Calculated properties

| Compound | Symmetry | Case | Theory | Result |
|---|---|---|---|---|
| ordered PbZr₀.₄Ti₀.₆O₃ | Cm, #8 | (311̄) surface | DFT (r2SCAN) | surface energy 1.01 J/m2 |
| Sc₅TaC₄ | C2/m, #12 | - | DFT (r2SCAN) | elongation of the equilibrium shape 1.03; flatness of the equilibrium shape 1.2; share of the equilibrium shape on its main form of face 57 %; mean surface energy of the equilibrium shape 1.251 J/m²; formation energy of a 5 nm particle -0.510 eV per atom; sphericity of the equilibrium shape 0.82 |